Crystal; Space group; System; Functional; Result
Hf1 Ni4 Sb4 Zr2; I4̄2m; (110) face, slab: large; the study of adsorption in BEEF-vdW (on RPBE's structures); standard deviation of the carbon adsorption energy over the BEEF-vdW ensemble 0.25 eV
Ba1 Bi1 Rh1; C2/m; (100) face; the study of adsorption in BEEF-vdW (on RPBE's structures); "standard deviation of the carbon adsorption energy over the BEEF-vdW ensemble 0.32 eV; σ(E_ads) of CH₃ from the BEEF-vdW ensemble 0.15 eV; BEEF-vdW error estimate for the adsorption energy of C relative to that of CH₃ 0.31 eV"
skutterudite NiSb₃; -; (100) face; the study of adsorption in BEEF-vdW (on RPBE's structures); "standard deviation of the carbon adsorption energy over the BEEF-vdW ensemble 0.22 eV; σ(E_ads) of CH₃ from the BEEF-vdW ensemble 0.20 eV; BEEF-vdW error estimate for the adsorption energy of C relative to that of CH₃ 0.37 eV"
B2 MgPd; -; (110) face, slab: large; the study of adsorption in BEEF-vdW (on RPBE's structures); "standard deviation of the carbon adsorption energy over the BEEF-vdW ensemble 0.39 eV; standard deviation of the oxygen adsorption energy over the BEEF-vdW ensemble 0.35 eV; BEEF-vdW error estimate for the adsorption energy of carbon relative to that of oxygen 0.60 eV"
Heusler LiRhGa₂; -; (111) face, slab: large; the study of adsorption in BEEF-vdW (on RPBE's structures); "standard deviation of the carbon adsorption energy over the BEEF-vdW ensemble 0.27 eV; σ(E_ads) of CH₃ from the BEEF-vdW ensemble 0.11 eV; BEEF-vdW error estimate for the adsorption energy of C relative to that of CH₃ 0.27 eV"
Ge1 Pd1 Y2; P2₁/m; (100) face; the study of adsorption in BEEF-vdW (on RPBE's structures); "standard deviation of the carbon adsorption energy over the BEEF-vdW ensemble 0.23 eV; σ(E_ads) of CH₃ from the BEEF-vdW ensemble 0.17 eV; BEEF-vdW error estimate for the adsorption energy of C relative to that of CH₃ 0.33 eV"